compound	symmetry	system	method	remark	result	measured
HfP2O6F2	P-3m1, no. 164	-	rev-vdW-DF2	-	mean electron mass 0.91 electron masses	-
HgPbO3	R-3, no. 148	(11-20) surface, 8.7 Å thick film	DFT-LDA	doubtful: it includes the strain energy of another functional's geometry	surface energy 0.89 J/m²	-
CdSnWO6	P42nm, no. 102	-	DFT-LDA	-	theoretical widest gap near the Fermi level 1.945 eV; theoretical gap between filled and empty levels 1.945 eV	-
In4Al3Sb7	Imm2, no. 44	substitutional cadmium on the indium site (Cd_{In}) (site 2 of 2), 1 out of 8	GGA-PBEsol	-	substitution energy 0.49 eV	-
ScSi2NbO8	I-4, no. 82	substitutional bismuth on the silicon site (Bi_{Si}) (site 2 of 2), 1 out of 4	r²SCAN	-	lattice constant c 10.69 Å; mean distance from the doped site to its 4 nearest neighbours 2.165 Å; change in volume per atom 9.214 %	-
Ca3Ag6SnSi5	Fmm2	-	r²SCAN	-	energy of formation -0.29 eV per atom	-
TiPtAu	-	(001) film, about 8 Å thick (on the ordered crystal's own axes), with Cu for the outermost Au	DFT-LDA	-	density of states within about 0.2 eV of the Fermi level 1.042 states/eV per atom	-
ZrTaRu	-	(110) film, about 11 Å thick	r²SCAN	-	work function 4.05 eV	-
ordered Mg0.5Cd0.5O	Pmmn, no. 59	(100) surface, 9.4 Å thick film	r2SCAN+rVV10	-	ionization potential 4.77 eV	-
SnGeSSe	P21/m	-	MS2	doubtful: it includes the strain energy of another functional's geometry	energy of formation -0.32 eV per atom	-
MnAl	Pm-3m, no. 221	substitutional tantalum on the aluminum site (Ta_{Al}), 1 out of 16	PBEsol+DMFT	-	largest lasting moment of a d shell in the paramagnet 2.608 μB; largest instantaneous moment of a d shell 2.988 μB	-
Y8Zn2In	C2/m, no. 12	(110) surface, 14.4 Å thick film	HSE	-	work function 2.81 eV	-
ZrNb4Mn5	P4/mmm, no. 123	-	PET-OMat-S (machine-learned potential)	-	volume 14.8 Å³ per atom	-
rhombohedral BiAlO3	R3c	Ir substituting for Bi, 1 in 8	HSE	-	lattice constant a 5.331 Å; lattice constant c 13.32 Å; mean distance from the doped site to its 6 nearest neighbours 2.155 Å; change in volume per atom -1.750 %	-
K4AgCl5	I4, no. 79	(100) surface, 14.3 Å thick film	r2SCAN+D4	-	ionization potential 5.44 eV	-
FeBiO4	Cmmm, no. 65	neutral bismuth-site vacancy (V_{Bi}), 24-atom simulation cell	PBEsol+DMFT	-	largest lasting moment of a d shell in the paramagnet 3.845 μB; largest instantaneous moment of a d shell 3.974 μB	-
Ta2Al	I4/mcm, no. 140	-	r2SCAN+SOC	-	energy of formation -0.21 eV per atom	Ta2Al (P42/mnm): formation enthalpy -34.2 kJ/mol, or -0.118 eV/atom (298 K, Knudsen effusion mass spectrometry)
ScNbPd6	P4/mmm, no. 123	neutral niobium antisite on the scandium site (Nb_{Sc}), 32-atom simulation cell	r²SCAN	-	density of states within about 0.4 eV of the Fermi level 0.712 states/eV per atom	-
pyrite-type SiN2	-	substitutional tin on the silicon site (Sn_{Si}), 1 out of 16	GFN1-xTB (tight binding)	-	theoretical widest gap near the Fermi level 3.887 eV; theoretical gap between filled and empty levels 3.887 eV	-
La2Ti3MnB4	C222, no. 21	-	SOGGA11	doubtful: it includes the strain energy of another functional's geometry	energy of formation -0.18 eV per atom	-
ordered Mg0.8Zn0.2In	P4/mmm, no. 123	(101) surface, 9.4 Å thick film	r²SCAN	-	density of states within about 0.2 eV of the Fermi level 0.350 states/eV per atom	-
ordered Ba0.8Sr0.2Au	P4/mmm, no. 123	(110) surface, 8.3 Å thick film	GGA-PBEsol	-	work function 2.53 eV	-
WPt3Cu2	P4/mmm, no. 123	-	revTPSS	-	density of states within about 0.4 eV of the Fermi level 0.605 states/eV per atom	-
Sc2Pt2Ga	-	(100) film, about 8 Å thick (on the ordered crystal's own axes), with Sn for the outermost Ga	HSE	-	work function 4.29 eV	-
CdHgOSe	Pca21, no. 29	-	DFT-LDA	-	theoretical band gap 0.00 eV	-
Sn3S4Se2	R3, no. 146	2D slab, 2L	DFT-LDA	-	mean electron mass 0.34 electron masses	-
Mg3ZrTa2Zn3Sn3	P-1, no. 2	-	GGA-PBEsol	-	volume 18.2 Å³ per atom	-
Tl2GeF6	Fm-3m	(110) surface, 9.0 Å film	HSEsol	-	theoretical smallest direct gap 5.941 eV	-
ordered RbNa0.5Li0.5Te	P-4m2, no. 115	-	GGA-PBEsol	-	volume 34.1 Å³ per atom	-
Li2Sb	P-62c, no. 190	substitutional arsenic on the antimony site (As_{Sb}) (11-fold site), 1 out of 12	r²SCAN	-	substitution energy -0.20 eV	-
Zr3Fe2Cu	-	thin film exposing the (110) face, t ≈ 9 Å, outermost Cu atoms replaced with Ag	GGA-PBEsol	-	mean distance to the nearest neighbour 2.600 Å; height between the outermost atoms 6.786 Å; distance from a replaced site to the nearest atom of the rest of the film 2.839 Å	-
15R-SiC	-	substitutional rhenium on the silicon site (Re_{Si}) (site 4 of 5), 1 out of 35	OFR2	doubtful: it includes the strain energy of another functional's geometry	substitution energy 4.77 eV	-